Calculated properties

RPBE on r2SCAN geometries run on added Pt atom in a-Pd78Cu6Si16, seeded in the largest open-volume sites and relaxed, site-averaged (remark: not checked against measurements; a learned potential made the glass) finished: heat of solution relative to bulk Pt = 0.35 eV